C$_9$H$_8$INO$_2$S [P$\bar{1}$, triclinic], at 1.5 GPa by r2SCAN+D3(BJ) (remark: without LO-TO splitting) → highest Γ-point phonon frequency 3155 cm-1
InGa$_3$As$_3$Sb [R3m, rhombohedral] by r²SCAN → cell volume per atom 25.7 Å3/atom
FeIr$_3$ [Pm$\bar{3}$m, cubic], +1.6% uniaxial strain along [001], other dimensions held by BEEF-vdW → calculated band-gap energy 0.00 eV
CoNi$_2$Ga$_3$ [P4/mmm, tetragonal] by SevenNet-0 (machine-learned potential) (remark: without LO-TO splitting) → highest Γ-point phonon frequency 220 cm-1
Y3CoTe [P21/m], +1.5% shear strain between [010] and [100] by HSE12s → calculated band-gap energy 0.00 eV
WPt2S4Te2 [C2/m] by r²SCAN → cell volume per atom 22.9 Å3/atom
BaLuCuNiO$_5$ [P4mm, tetragonal] by GGA-PBEsol → electronic density of states near the Fermi level (within about 0.2 eV) 0.406 states/eV per atom
Be$_2$HgZn$_2$Se$_5$ [R3m, rhombohedral] by r²SCAN → cell parameter a 3.919 Å, cell length c 48.99 Å, mass per unit volume 5.689 g/cm3, mean nearest-neighbour (NN) spacing 2.353 Å, d$_{min}$(Hg–first shell) 2.599 Å, maximum first-shell bond length around mercury 2.617 Å
WCr2PtC [P4/mmm] by MACE-MPA-0 (machine-learned potential) → shear modulus (VRH average) 124.6 GPa, polycrystalline Young's modulus (Hill) 324.7 GPa, highest zone-center phonon frequency of the computed cell 854.2 cm-1, ν$_H$ 0.303, polycrystalline longitudinal sound velocity 5.809 km/s, transverse sound velocity v$_t$ of the polycrystalline aggregate 3.088 km/s
Na$_3$LaAs$_2$ [P$\bar{3}$m1, trigonal] by GGA-PBEsol → elastic stiffness c13 20.31 GPa, elastic stiffness c33 60.16 GPa, elastic stiffness c44 29.50 GPa, median ħω of optical transitions 2.729 eV, ν$_H$ 0.226, polycrystalline longitudinal sound velocity 4.291 km/s
TiFe$_3$Cd$_2$ [P4/mmm, tetragonal], on the lattice of TiFe3Al2 by PBEsol+DMFT → largest persistent d-electron local moment in the paramagnet 1.453 Bohr magnetons, instantaneous d-shell moment (maximum over sites) 2.071 Bohr magnetons, quasiparticle mass enhancement 2.441
La2As4O8BrCl [I4/mmm], on the lattice of La2Sb4O8BrCl by r²SCAN → calculated direct band gap 0.669 eV
La$_3$NbO$_7$ [Pnma, orthorhombic], +2.4% biaxial strain in the (100) plane, other dimensions held by r²SCAN (remark: doubtful) → m$_e$* 1.51 m₀
Ag, -0.75% biaxial strain in the (111) plane by GGA-PBEsol (remark: doubtful: the k-mesh, or the interpolation on it, may be too coarse) → ΔE vs. the undeformed cell 1.149 meV atom⁻¹, ⟨σ$_∥$⟩ (tension positive) -1.637 GPa
B19 NbPt, +3% shear strain between [001] and [100] by GGA-PBEsol → electronic density of states near the Fermi level (within about 0.2 eV) 0.835 states/eV per atom, mean magnitude of the group velocity on the Fermi surface 4.067 10⁵ m/s, ΔE vs. the undeformed cell 5.276 meV atom⁻¹, shear stress σ$_s$ 3.522 GPa
Cu3AgSn2S4Se2 [P1] by GGA-PBEsol → cell volume per atom 21.5 Å3/atom
WTa$_3$Te$_8$ [P$\bar{6}$m2, hexagonal], at 4 GPa by rev-vdW-DF2 → electronic density of states near the Fermi level (within about 0.4 eV) 0.614 states/eV per atom
NbW$_3$S$_7$Se [P3m1, trigonal] by r2SCAN+D3(BJ) → cell parameter a 3.224 Å, cell length c 24.72 Å, mass per unit volume 7.073 g/cm3, mean nearest-neighbour (NN) spacing 2.431 Å, d$_{min}$(S–first shell) 2.406 Å, maximum first-shell bond length around sulfur 2.446 Å
Y2SnTe4 [Cm], at 0.5 GPa by GLLB-SC → calculated band-gap energy 1.27 eV
MgGaAlS$_3$Se [Cm, monoclinic] by r²SCAN (remark: doubtful) → hole conductivity effective mass (directional harmonic mean) 1.593 m₀
Sc$_3$Ti$_5$C$_8$ [R$\bar{3}$m, rhombohedral] by PET-OMat-S (machine-learned potential) → lowest zone-center optical phonon frequency (negative if imaginary) 219.2 cm-1
Fe14AlSn [Cmmm], +1% biaxial strain in the (010) plane by GGA-PBEsol → maximum first-shell bond length around aluminum 2.937 Å, lattice strain Δd/d$_0$ of the (010) planes -0.664 %
RbInBiH [P3m1, trigonal] by GGA-PBEsol → shear modulus (VRH average) 11.53 GPa, polycrystalline Young's modulus (Hill) 28.96 GPa, elastic stiffness c11 52.17 GPa, elastic stiffness c12 19.52 GPa, elastic stiffness c13 10.43 GPa, elastic stiffness c33 18.96 GPa
Pb$_3$Mg$_2$Se$_2$Te$_3$ [R3m, rhombohedral] by GGA-PBEsol → calculated band-gap energy 0.48 eV